optB86b-vdW gives monoclinic Fe2Ga2Ge (No. 12) (remark: not the ground state) a density of states within about 0.4 eV of the Fermi level of 0.830 states/eV per atom, a spin polarisation near the Fermi level of -58.85 % and a largest spin moment on one atom of 1.666 μB. r2SCAN+rVV10 gives Y3N2 (C2/m) a density of states within about 0.4 eV of the Fermi level of 0.353 states/eV per atom. LDA gives YHfTiIr2 (F222) a density of states within about 0.4 eV of the Fermi level of 0.821 states/eV per atom. HSEsol+SOC gives Ba3Sc2ZrO9 (P-3m1) (+3% biaxial strain in the (11-20) plane) a density of states within about 0.4 eV of the Fermi level of 0.565 states/eV per atom, an energy relative to the unstrained cell of 19.15 meV/atom and a mean in-plane stress, positive in tension of 6.707 GPa. LDA gives monoclinic Zr8AgAuIn2 (No. 12) a density of states within about 0.4 eV of the Fermi level of 0.958 states/eV per atom. r2SCAN gives trigonal Ta2W2S7Se (No. 156) a density of states within about 0.4 eV of the Fermi level of 0.416 states/eV per atom. WC gives orthorhombic AlSnCu (No. 46) a density of states within about 0.4 eV of the Fermi level of 0.329 states/eV per atom, a shear modulus (Hill average) of 34.00 GPa, a Young's modulus (Hill average) of 90.65 GPa, a highest zone-centre vibration of the computed cell of 251.8 cm⁻¹, a Poisson's ratio (Hill average) of 0.333 and a longitudinal speed of sound in a polycrystal of 4.513 km/s. PBEsol gives trigonal Ti5MoC3N3 (No. 156) a density of states within about 0.4 eV of the Fermi level of 0.352 states/eV per atom, a shear modulus (Hill average) of 199.8 GPa, a Young's modulus (Hill average) of 489.1 GPa, an elastic constant C11 of 556.5 GPa, an elastic constant C12 of 152.0 GPa and an elastic constant C13 of 175.8 GPa. SCAN predicts that tetragonal TaNb3C4 (No. 139) has a density of states within about 0.4 eV of the Fermi level of 0.342 states/eV per atom. optB88-vdW gives HfSn4Se9Te (P3m1) a density of states within about 0.4 eV of the Fermi level of 0.121 states/eV per atom. r2SCAN predicts that antiperovskite Ti3InN has a density of states within about 0.4 eV of the Fermi level of 0.945 states/eV per atom. LDA gives L10 IrMn (No. 123) (+3.6% shear strain between [110] and [001]) a density of states within about 0.4 eV of the Fermi level of 1.091 states/eV per atom, a largest spin moment on one atom of 2.230 μB, an energy relative to the unstrained cell of 13.16 meV/atom and a shear stress of 9.416 GPa. OFR2 gives trigonal TiMoGeC3 (No. 156) a density of states within about 0.4 eV of the Fermi level of 0.182 states/eV per atom. PBEsol gives monoclinic Ti3Zn6SiGe2 (No. 12) a density of states within about 0.4 eV of the Fermi level of 0.363 states/eV per atom, a shear modulus (Hill average) of 76.30 GPa, a Young's modulus (Hill average) of 189.8 GPa, a highest zone-centre vibration of the computed cell of 332.8 cm⁻¹, an energy of mixing from TiZn2Si and TiZn2Ge in the P4/mmm structure of 1.529 meV/atom and a Poisson's ratio (Hill average) of 0.244. PBEsol predicts that trigonal VSiGe (No. 153) has a density of states within about 0.4 eV of the Fermi level of 0.495 states/eV per atom, a highest zone-centre vibration of the computed cell of 364.4 cm⁻¹ and an energy of mixing from VGe2 and VSi2 in the P6222 structure of 30.92 meV/atom. r2SCAN+SOC predicts that hexagonal AlRh6Si4 (No. 187) has a density of states within about 0.4 eV of the Fermi level of 0.373 states/eV per atom. HSE06 predicts that monoclinic La2YRh3C6 (No. 5) has a density of states within about 0.4 eV of the Fermi level of 0.091 states/eV per atom and an energy of mixing from YRhC2 and LaRhC2 in the Amm2 structure of 14.28 meV/atom. WC gives cubic La3ScO (No. 221) a density of states within about 0.4 eV of the Fermi level of 1.064 states/eV per atom. r2SCAN+rVV10 gives trigonal Ti5TaAl2C4 (No. 164) a density of states within about 0.4 eV of the Fermi level of 0.327 states/eV per atom. optB86b-vdW gives triclinic Cu2PbGe3As6 (No. 1) a density of states within about 0.4 eV of the Fermi level of 0.159 states/eV per atom. r2SCAN predicts that trigonal tin(II) telluride (SnTe) (No. 156) has a density of states within about 0.4 eV of the Fermi level of 0.110 states/eV per atom. PBEsol predicts that tetragonal La2Cr4Si3GeC2 (No. 107) has a density of states within about 0.4 eV of the Fermi level of 0.728 states/eV per atom, a spin polarisation near the Fermi level of 4.56 %, a shear modulus (Hill average) of 121.5 GPa, a Young's modulus (Hill average) of 290.8 GPa, a largest spin moment on one atom of 0.256 μB and a Poisson's ratio (Hill average) of 0.196. LAK gives Ba2RuCdO6 (C2/m) a density of states within about 0.4 eV of the Fermi level of 0.360 states/eV per atom, a spin polarisation near the Fermi level of 96.90 % and a largest spin moment on one atom of 1.553 μB. HSE06 gives cubic Ru4Al3Ge (No. 229) a density of states within about 0.4 eV of the Fermi level of 0.461 states/eV per atom.